Compound, Space group, Theory, net magnetization [μ_B/atom]
K2TiBr6, Fm-3m, PBE, 0.00